First-principles data

Sc2Te3 (R-3c) by PET-OMAD-S (machine-learned potential) (remark: without LO-TO splitting) -> maximum zone-center phonon frequency (no LO-TO splitting) 264 1/cm
Hg2GeTe4 (#82) by r2SCAN meta-GGA (remark: without LO-TO splitting) -> maximum zone-center phonon frequency (no LO-TO splitting) 229 1/cm
Na2IrNi (#160) by HSE06+D3(BJ) (remark: without LO-TO splitting) -> maximum zone-center phonon frequency (no LO-TO splitting) 230 1/cm
Zn4STe3 (#12) by PET-OMat-S (machine-learned potential) (remark: without LO-TO splitting) -> maximum zone-center phonon frequency (no LO-TO splitting) 191 1/cm
TiIrCu (#63), on the lattice of TiCoCu by r2SCAN meta-GGA (remark: without LO-TO splitting) -> maximum zone-center phonon frequency (no LO-TO splitting) 340 1/cm
iron platinum (#129) by DFT (PBEsol) (remark: without LO-TO splitting) -> maximum zone-center phonon frequency (no LO-TO splitting) 294 1/cm
NiZrF6 (Fm-3m), +0.75% biaxial strain in the (001) plane by DFT (PBEsol) (remark: without LO-TO splitting) -> maximum zone-center phonon frequency (no LO-TO splitting) 646 1/cm
MgCdO2 (#160) by DFT (PBEsol) (remark: without LO-TO splitting) -> maximum zone-center phonon frequency (no LO-TO splitting) 550 1/cm